Simulation summary

At the transition-state theory with Eckart tunneling on ωB97M-V//ωB97X-D3(BJ) level, the gas-phase abstraction Ga(C2H5)3 + O → Ga(C2H4)(C2H5)2 + OH (remark: in ωB97M-V at 300 °C it's limited by collisions, so only an upper bound; overstated, as the saddle lies below the reactants; the pair may be trapped as a complex) shows a log10(k_∞/k_coll) at 100 °C of 0.0, a log10(k_∞/k_coll) at 200 °C of 0.0, a log10(k_∞/k_coll) at 300 °C of 0.0 and a log10(k_∞/k_coll) at 400 °C of 0.0.
At the transition-state theory with Eckart tunneling on ωB97M-V//ωB97X-D3(BJ) level, the gas-phase ligand exchange Ni(Me-amd)2 + SiH2Cl2 → Ni(Me-amd)Cl + SiH2ClN(C(CH3)(NCH3))(CH3) (Me-amd: N,N'-dimethylacetamidinate) (remark: not checked against measurements; spin-contaminated; part of the path wasn't followed, so the barrier may be higher; needs a change of spin, so may be far slower; overstated, as the saddle lies below the reactants) shows a log₁₀ reaction probability per collision (100 °C, singlet surface, high-pressure limit) of -2.3, a log₁₀ reaction probability per collision (200 °C, singlet surface, high-pressure limit) of -3.1, a log₁₀ reaction probability per collision (300 °C, singlet surface, high-pressure limit) of -3.6 and a log₁₀ reaction probability per collision (400 °C, singlet surface, high-pressure limit) of -3.9.
At the transition-state theory with Eckart tunneling on ωB97M-V//ωB97X-D3(BJ) level, the metathesis reaction SnH3(CH3) + AlH3 → SnH4 + AlH2(CH3) in the gas phase (remark: not checked against measurements) shows a log10(k_∞/k_coll) at 100 °C of -10.5, a log10(k_∞/k_coll) at 200 °C of -9.1, a log10(k_∞/k_coll) at 300 °C of -8.2 and a log10(k_∞/k_coll) at 400 °C of -7.5.
At the transition-state theory with Eckart tunneling on ωB97M-V//ωB97X-D3(BJ) level, the reaction of GeH4 with PH3 to form GeH3PH2 and H2 in the gas phase (remark: this method missed its lab check on rates) shows a log10(k_∞/k_coll) at 100 °C of -38.2, a log10(k_∞/k_coll) at 200 °C of -31.1, a log10(k_∞/k_coll) at 300 °C of -26.2 and a log10(k_∞/k_coll) at 400 °C of -22.7.